Computed values

an NbOI2-type monolayer of NbOCl2, at -1% biaxial strain, in a form with the cell's two metals shifted opposite ways, on the polar form's lattice
functional: r2SCAN+rVV10
remark: not checked against measurements
energy relative to the polar form: 4.95 meV per 8-atom cell

1L-NbOBr₂ in the NbOI₂-type phase, biaxially strained by -1%, configuration with antiparallel metal shifts within the cell, polar-structure cell
functional: r2SCAN+rVV10
remark: not checked against measurements
energy relative to the polar form: 2.88 meV per 8-atom cell

monolayer of NbOI₂-structured TaOClBr with its Cl above and its Br below, high-symmetry nonpolar form, relaxed lattice
functional: r2SCAN+rVV10
remark: not checked against measurements; it has no polar well
energy relative to the polar form: 0.0 meV per 8-atom cell

1L-TiOCl₂ in the NbOI₂-type phase, in a form with the cell's two metals shifted opposite ways, on the polar form's lattice
functional: r2SCAN meta-GGA
remark: not checked against measurements
energy relative to the polar form: -1.94 meV per 8-atom cell